With RPBE//r2SCAN+rVV10, we obtain for the removal of one surface atom as SiI4(g) on 4H-SiC(000-1) with each top C singly capped by H, 12.2 H per nm² of which are replaced by I (0.98 nm² cell) (remark: not checked against measurements; a rebuilt layer, which a real surface needn't reach; an upper bound; on the hexagonally stacked one of this polytype's two terraces) a removal energy (at the easiest site found, with any ligands taken from the surface) of -1.35 eV.

With HSE06//r2SCAN+rVV10, we obtain for the removal of one surface atom as SrF2(g) on initially clean TiO2-ended tetragonal SrTiO3(001) slab in which 9.9 O nm⁻² have each been replaced by 2 F (1.21 nm² cell) (remark: not checked against measurements; a rebuilt layer, which a real surface needn't reach; an upper bound; the slab may be too thin) a removal energy (at the easiest site found, with any ligands taken from the surface) of 4.15 eV.

With r2SCAN+rVV10, we obtain for the removal of one surface atom as AlI(g) on I-adsorbed Al(111) (θ = 7.3 I/nm², initially adsorbate-free surface) (0.83 nm² cell) (remark: not checked against measurements; a rebuilt layer, which a real surface needn't reach; an upper bound) a removal energy (at the easiest site found, with any ligands taken from the surface) of 2.43 eV.

Calculations on the removal of one surface atom as H2O(g) on initially clean rutile TiO2(110) with 7.8 adsorbed HBr molecules per nm² (1.15 nm² cell) with r2SCAN+rVV10 (remark: not checked against measurements; a rebuilt layer, which a real surface needn't reach; an upper bound; sensitive to the slab's thickness) yield a removal energy (at the easiest site found, with any ligands taken from the surface) of 0.78 eV.

Calculations on the removal of one surface atom as NbI3(g) on I-adsorbed Nb(110) (θ = 9.8 I/nm², initially adsorbate-free surface) (0.92 nm² cell) with RPBE//r2SCAN+rVV10 (remark: not checked against measurements; a rebuilt layer, which a real surface needn't reach; an upper bound) yield a removal energy (at the easiest site found, with any ligands taken from the surface) of 0.72 eV.

With RPBE//r2SCAN+rVV10, we obtain for the removal of one surface atom as GeCl4(g) on Cl/Ge(100), coverage 9.4 Cl nm⁻², adsorbed on the clean p(2×2) buckled-dimer reconstruction (1.28 nm² cell) (remark: not checked against measurements; a rebuilt layer, which a real surface needn't reach; an upper bound) a removal energy (at the easiest site found, with any ligands taken from the surface) of -0.49 eV.

With r2SCAN+rVV10, we obtain for the removal of one surface atom as SiBr2(g) on Br-adsorbed Si(111) (θ = 5.2 Br/nm², clean starting surface: 2×2 with adatoms and rest atoms) (1.53 nm² cell) (remark: not checked against measurements; a rebuilt layer, which a real surface needn't reach; an upper bound) a removal energy (at the easiest site found, with any ligands taken from the surface) of 3.24 eV.

With RPBE//r2SCAN+rVV10, we obtain for the removal of one surface atom as NO(g) on initially bare ZrN(100), after replacing 1.2 N per nm² by O (0.84 nm² cell) (remark: not checked against measurements; an upper bound) a removal energy (at the easiest site found, with any ligands taken from the surface) of 8.76 eV.